DFT results

At the DFT (PBEsol) level, TiGaAl (space group P-6m2) shows a bulk modulus of 117 GPa.
According to PET-OMAD-S+D3(BJ) (machine-learned potential), W4SeS3Te4 (space group Cm) has a bulk modulus of 68 GPa.
At the PET-OMAD-S (machine-learned potential) level, KBeP (space group P6_3/mmc) shows a bulk modulus of 47 GPa.
At the HSE06 hybrid DFT level, Hf2WGa3 (space group R-3m) shows a bulk modulus of 158 GPa.
At the MACE-MPA-0 (machine-learned potential) level, LaZn2Sb (space group P4/mmm) shows a bulk modulus of 49 GPa.
According to PET-OMat-S+D3(BJ) (machine-learned potential), CdIn2GeSb3As (space group Cm) has a bulk modulus of 45 GPa.
At the PET-OMat-S (machine-learned potential) level, Mg2CdZn2Se5 (space group Imm2) shows a bulk modulus of 49 GPa.
According to DFT (PBEsol), NaLi2P (space group R3m) has a bulk modulus of 26 GPa.
At the vdW-DF3-opt1 level, Fe2SnGe (space group P4/mmm) shows a bulk modulus of 181 GPa.
According to PET-MAD-S 1.6 (machine-learned potential), Tl2LiIrCl6 (space group I4/m) has a bulk modulus of 28 GPa.
At the PET-MAD-S 1.6 (machine-learned potential) level, RuCu2Al2 (space group P3m1) shows a bulk modulus of 127 GPa.
According to rVV10, Sn2Se3Te (space group P3m1) has a bulk modulus of 31 GPa.
At the rigid-ion Morse (force field) level, SrCa3Ge2O8 (space group Pm) shows a bulk modulus of 141 GPa.
According to DFT (PBEsol), PtPd2Zn (space group Pmmm) has a bulk modulus of 204 GPa.
According to DFT (PBEsol), Y2MnFe3Al4C2 (space group Fmmm) has a bulk modulus of 161 GPa.
At the HSE06 hybrid DFT level, MgIrRhAl (space group F-43m) shows a bulk modulus of 193 GPa.
At the DFT (PBEsol) level, sodium hexafluorostannate(IV) (space group P-31m) shows a bulk modulus of 42 GPa.
At the HSE06 hybrid DFT level, YAuGa (space group P6_3/mmc) shows a bulk modulus of 92 GPa.
According to MACE-MPA-0 (machine-learned potential), Al4TiO8 (space group C2/m) has a bulk modulus of 166 GPa.
According to PET-OMAD-S (machine-learned potential), NaBeSb (space group P-6m2) has a bulk modulus of 34 GPa.
At the GFN1-xTB (tight binding) level, BeCu2I4 (space group I-42m) shows a bulk modulus of 26 GPa.
According to DFT (PBEsol), ScCuMnGe2 (space group I-4m2) has a bulk modulus of 112 GPa.
At the CAM-B3LYP level, CdAlSbSe (space group R3m) shows a bulk modulus of 55 GPa.
At the DFT (PBEsol) level, ScAl5N6 (space group P31m) shows a bulk modulus of 190 GPa.